Computed values

Crystal & Space group & System & Theory & Result \\
\hline
hafnium zirconium vanadium sulfide HfZrVS6 & R3, No. 146 & - & PBEsol+DMFT & maximum PM-phase persistent d-shell moment 1.072 μB; largest equal-time local magnetic moment of any d shell 1.905 μB \\
barium titanium tin oxide Ba3Ti2SnO9 & P-3m1, No. 164 & neutral V_Ba (site 2 of 2), 30-atom host supercell & r2SCAN meta-GGA & net μ_spin per cell 1.999 μB; maximum local spin moment 0.486 μB \\
Ta3Sn & Pm-3n & - & RPA@r2SCAN & formation energy per atom -0.11 eV atom⁻¹ \\
ordered Ge0.7Si0.3 & I-4m2, No. 119 & In_Ge (site 3 of 4), substitution level 1/21 & r2SCAN meta-GGA & computed largest gap near E_F 0.397 eV; computed E_gap (HOMO-LUMO) 0.000 eV \\